Simulation summary

Q: What does PBEsol ΔSCF on r2SCAN+rVV10 geometries give for a C atom (in C12H33HfN4; bonded to 3 H and C; C-C 1.53 Å; one of 3 alike) of reacted Hf(NEtMe)4 (turned into C12H33HfN4 (with H from the slab, on O)) on silanol-terminated α-quartz SiO2(0001) slab (geminal SiOH: 9.7 nm⁻²) (coverage 0.70 per nm²) (remark: its lab check passed, but had no case like this; other products may be lower)?
A: The core-level C 1s binding energy (from the vacuum level of the adsorbate-free surface, calibrated to one measured line) is 290.02 eV.

Task: estimate the HISS result for missing oxygen atom in amorphous Ga-Zn oxide with an Ga-to-Zn atomic ratio of 1:2 (mean over samples) (remark: a learned potential made the glass; not checked against measurements).
Answer: long-range migration barrier from the deepest site (charge +2) 1.65 eV